Task: estimate the DFT-r2SCAN result for Sc₃IrAl₃Si₂ (space group P-62m).
Answer: states at the Fermi level 0.28 per eV per atom